First-principles data

compound & space group & method & electron effective mass m* [mₑ] \\
\hline
FrInP$_{2}$S$_{7}$ & C2 & r2SCAN+rVV10 & 1.80 \\
C$_{10}$H$_{18}$N$_{8}$NiO$_{2}$ & P$\bar{1}$ & r2SCAN+rVV10 & 4.20 \\
grattarolaite (Fe$_{3}$O$_{7}$P) & - & r2SCAN+U & 26.00 \\
CdH2SCl2 & Cmc21 & r2SCAN+rVV10 & 0.45 \\
BiCl$_{2}$KO$_{4}$S & P2$_{1}$2$_{1}$2$_{1}$ & r²SCAN & 2.70 \\
BEuLiS$_{3}$ & Pnma & r²SCAN & 1.10 \\
CsKGa2Cl8 & R-3 & r2SCAN+rVV10 & 0.63 \\
Ni$_{2}$O$_{12}$S$_{3}$ & R$\bar{3}$ & r2SCAN+U & 9.30 \\
MgAuF$_{6}$ (magnesium gold fluoride) & R$\bar{3}$ & r²SCAN & 10.00 \\
Rb$_{2}$Pa$_{2}$Te$_{5}$ (rubidium protactinium telluride) & Cmce & r2SCAN+rVV10 & 1.50 \\
F$_{19}$O$_{5}$V$_{6}$ & P1 & r2SCAN+U+rVV10 & 9.50 \\
C$_{5}$H$_{5}$NS & P2$_{1}$/c & r2SCAN+rVV10 & 3.10 \\